Computed values

1. electron-induced heterolytic cleavage OsF<sub>5</sub> → OsF<sub>4</sub>⁺ + F⁻ in the gas phase: r2SCAN-D4//ωB97X-D3(BJ) (remark: not checked against measurements; a ground state's spin is unsure) thermodynamic threshold (T = 0 K) 10.96 eV
2. dissociative (e,2e) reaction of gas-phase ZrF(OH)<sub>2</sub> leading to neutral Zr(OH)<sub>2</sub> and the F⁺ ion: ωB97M-V//ωB97X-D3(BJ) (remark: not checked against measurements; a ground state's spin is unsure) thermodynamic threshold (T = 0 K) 24.43 eV
3. gas-phase dissociative ionization e⁻ + Se(NH2)(NEtMe) → Se(NH2) + NEtMe⁺ (rearranged) + 2 e⁻: B2GP-PLYP-D3(BJ)//ωB97X-D3(BJ) (remark: not checked against measurements) thermodynamic threshold (T = 0 K) 7.09 eV
4. gas-phase electron-impact dissociative ionization e + HfHF<sub>3</sub> → HfHF<sub>2</sub>⁺ + F + 2e: CCSD(T)//ωB97X-D3(BJ) (remark: not checked against measurements) thermodynamic threshold (T = 0 K) 14.84 eV
5. gas-phase negative-ion formation process SiF + e⁻ → F⁻ + Si: r2SCAN-D4//ωB97X-D3(BJ) (remark: not checked against measurements) thermodynamic threshold (T = 0 K) 2.75 eV
6. gas-phase electron-impact dissociative ionization e + MoO<sub>2</sub>(NH<sub>2</sub>) → MoO(NH<sub>2</sub>)⁺ + O + 2e: ωB97M-V//ωB97X-D3(BJ) (remark: not checked against measurements; unsure, as CCSD(T) disagrees) thermodynamic threshold (T = 0 K) 13.97 eV
7. gas-phase dissociative electron attachment e⁻ + AlBr3(NHMe2) → AlBr2(NHMe2)⁻ + Br: ωB97M-V//ωB97X-D3(BJ) (remark: not checked against measurements) thermodynamic threshold (T = 0 K) 2.94 eV
8. gas-phase dissociative electron attachment e⁻ + AsMe2(NHMe) → AsMe(NHMe) + CH3⁻: B2GP-PLYP-D3(BJ)//ωB97X-D3(BJ) (remark: not checked against measurements) thermodynamic threshold (T = 0 K) 2.57 eV
9. gas-phase dissociative electron attachment e⁻ + Sb(SiMe3)2 → Sb(SiMe3) + SiMe3⁻: r2SCAN-D4//ωB97X-D3(BJ) (remark: not checked against measurements) thermodynamic threshold (T = 0 K) 1.70 eV
10. gas-phase dissociative ionization e⁻ + Si(OMe)3(OiPr) → Si(OMe)2(OiPr)⁺ + OCH3 + 2 e⁻: PBE0-D3(BJ)//ωB97X-D3(BJ) (remark: not checked against measurements) thermodynamic threshold (T = 0 K) 11.01 eV
11. gas-phase dissociative ionization e⁻ + tBuOH → OtBu⁺ (rearranged) + H + 2 e⁻, parent molecule: tert-butanol: ωB97M-V//ωB97X-D3(BJ) thermodynamic threshold (T = 0 K) 10.27 eV
12. the gas-phase dissociative ionization e⁻ + GaH3(NCMe) → GaH3 + MeCN⁺ + 2 e⁻, NCMe: acetonitrile: ωB97M-V//ωB97X-D3(BJ) (remark: not checked against measurements) thermodynamic threshold (T = 0 K) 12.43 eV
13. gas-phase dissociative electron attachment e⁻ + FeMe → Fe + CH3⁻: B2GP-PLYP-D3(BJ)//ωB97X-D3(BJ) (remark: not checked against measurements; spin-contaminated) thermodynamic threshold (T = 0 K) 1.50 eV
14. ionizing electron–CF<sub>3</sub>COF collision in the gas phase that yields the CF<sub>3</sub> cation, a neutral FCO fragment and 2 free electrons, parent molecule: trifluoroacetyl fluoride: CCSD(T)//ωB97X-D3(BJ) thermodynamic threshold (T = 0 K) 12.89 eV
15. gas-phase dissociative electron attachment e⁻ + c-C3F6O → C2F3O (SMILES F[C]1OC1(F)F) + CF3⁻, parent molecule: hexafluoropropylene oxide: CCSD(T)//ωB97X-D3(BJ) (remark: not checked against measurements) thermodynamic threshold (T = 0 K) 2.48 eV
16. gas-phase dissociative electron attachment e⁻ + InMe2(OCH2CF3) → InMe2 + OCH2CF3⁻: PBE0-D3(BJ)//ωB97X-D3(BJ) (remark: not checked against measurements) thermodynamic threshold (T = 0 K) 1.16 eV